Boltzmann equation in PET-OMat (on a structure that the potential relaxed and DFT didn't) predicts that La2CeO4Cl2 (I4/mmm) (temperature: 300) has a direction-averaged lattice thermal conductivity at 300 K from the phonon BTE with a machine-learning interatomic potential of 3.60 W m-1 K-1, a κL along the highest-κL direction (BTE, MLIP, 300 K) of 5.00 W m-1 K-1, a min. principal κL (300 K, BTE, MLIP) of 0.90 W m-1 K-1, a κL,max/κL,min at 300 K (MLIP, BTE) of 5.85, an isotropic average of κl at 300 K in the absence of isotopic disorder (MLFF-based Boltzmann transport calculation) of 3.60 W m-1 K-1 and an average phonon linewidth-to-frequency ratio at 300 K from the Boltzmann transport equation with a machine-learned interatomic potential of 2.9 %.
Boltzmann equation in PET-MAD, on a structure that the potential relaxed and DFT didn't predicts that Ba₃CaB₈S₁₆ (P422) (temperature: 300) has a direction-averaged lattice thermal conductivity at 300 K from the phonon BTE with a machine-learning interatomic potential of 5.82 W m-1 K-1, a κL along the highest-κL direction (BTE, MLIP, 300 K) of 14.85 W m-1 K-1, a min. principal κL (300 K, BTE, MLIP) of 1.31 W m-1 K-1, a κL,max/κL,min at 300 K (MLIP, BTE) of 11.34, an isotropic average of κl at 300 K in the absence of isotopic disorder (MLFF-based Boltzmann transport calculation) of 6.08 W m-1 K-1 and an average phonon linewidth-to-frequency ratio at 300 K from the Boltzmann transport equation with a machine-learned interatomic potential of 1.7 %.
Boltzmann equation in PET-MAD, on a structure that the potential relaxed and DFT didn't predicts that alpha-quartz-type beryllium fluoride (temperature: 300) has a direction-averaged lattice thermal conductivity at 300 K from the phonon BTE with a machine-learning interatomic potential of 2.69 W m-1 K-1, a κL along the highest-κL direction (BTE, MLIP, 300 K) of 3.65 W m-1 K-1, a min. principal κL (300 K, BTE, MLIP) of 2.21 W m-1 K-1, a κL,max/κL,min at 300 K (MLIP, BTE) of 1.65, an isotropic average of κl at 300 K in the absence of isotopic disorder (MLFF-based Boltzmann transport calculation) of 2.69 W m-1 K-1 and an average phonon linewidth-to-frequency ratio at 300 K from the Boltzmann transport equation with a machine-learned interatomic potential of 5.1 %.
Boltzmann equation in PET-MAD, on a structure that the potential relaxed and DFT didn't predicts that BaCd₂As₂ (P-3m1) (temperature: 300) has a direction-averaged lattice thermal conductivity at 300 K from the phonon BTE with a machine-learning interatomic potential of 3.06 W m-1 K-1, a κL along the highest-κL direction (BTE, MLIP, 300 K) of 3.34 W m-1 K-1, a min. principal κL (300 K, BTE, MLIP) of 2.50 W m-1 K-1, a κL,max/κL,min at 300 K (MLIP, BTE) of 1.33, an isotropic average of κl at 300 K in the absence of isotopic disorder (MLFF-based Boltzmann transport calculation) of 3.08 W m-1 K-1 and an average phonon linewidth-to-frequency ratio at 300 K from the Boltzmann transport equation with a machine-learned interatomic potential of 3.2 %.
Boltzmann equation in PET-MAD, on a structure that the potential relaxed and DFT didn't gives OsSb₂ (osmium diantimonide) (Pnnm) (temperature: 300) a direction-averaged lattice thermal conductivity at 300 K from the phonon BTE with a machine-learning interatomic potential of 20.67 W m-1 K-1, a κL along the highest-κL direction (BTE, MLIP, 300 K) of 23.30 W m-1 K-1, a min. principal κL (300 K, BTE, MLIP) of 18.34 W m-1 K-1, a κL,max/κL,min at 300 K (MLIP, BTE) of 1.27, an isotropic average of κl at 300 K in the absence of isotopic disorder (MLFF-based Boltzmann transport calculation) of 21.21 W m-1 K-1 and an average phonon linewidth-to-frequency ratio at 300 K from the Boltzmann transport equation with a machine-learned interatomic potential of 0.3 %.
Boltzmann equation in PET-MAD, on a structure that the potential relaxed and DFT didn't gives Li3AsSe4 (Pmn21) (temperature: 300) a direction-averaged lattice thermal conductivity at 300 K from the phonon BTE with a machine-learning interatomic potential of 1.44 W m-1 K-1, a κL along the highest-κL direction (BTE, MLIP, 300 K) of 1.79 W m-1 K-1, a min. principal κL (300 K, BTE, MLIP) of 1.11 W m-1 K-1, a κL,max/κL,min at 300 K (MLIP, BTE) of 1.62, an isotropic average of κl at 300 K in the absence of isotopic disorder (MLFF-based Boltzmann transport calculation) of 1.46 W m-1 K-1 and an average phonon linewidth-to-frequency ratio at 300 K from the Boltzmann transport equation with a machine-learned interatomic potential of 3.0 %.
Boltzmann equation in PET-MAD, on a structure that the potential relaxed and DFT didn't predicts that BaZrTe₃ (Pnma) (temperature: 300) has a direction-averaged lattice thermal conductivity at 300 K from the phonon BTE with a machine-learning interatomic potential of 0.96 W m-1 K-1, a κL along the highest-κL direction (BTE, MLIP, 300 K) of 1.12 W m-1 K-1, a min. principal κL (300 K, BTE, MLIP) of 0.79 W m-1 K-1, a κL,max/κL,min at 300 K (MLIP, BTE) of 1.42, an isotropic average of κl at 300 K in the absence of isotopic disorder (MLFF-based Boltzmann transport calculation) of 0.96 W m-1 K-1 and an average phonon linewidth-to-frequency ratio at 300 K from the Boltzmann transport equation with a machine-learned interatomic potential of 4.7 %.
Boltzmann equation in PET-MAD, on a structure that the potential relaxed and DFT didn't predicts that Mg₂ZnF₆ (P321) (temperature: 300) has a direction-averaged lattice thermal conductivity at 300 K from the phonon BTE with a machine-learning interatomic potential of 5.25 W m-1 K-1, a κL along the highest-κL direction (BTE, MLIP, 300 K) of 5.27 W m-1 K-1, a min. principal κL (300 K, BTE, MLIP) of 5.19 W m-1 K-1, a κL,max/κL,min at 300 K (MLIP, BTE) of 1.02, an isotropic average of κl at 300 K in the absence of isotopic disorder (MLFF-based Boltzmann transport calculation) of 5.32 W m-1 K-1 and an average phonon linewidth-to-frequency ratio at 300 K from the Boltzmann transport equation with a machine-learned interatomic potential of 1.8 %.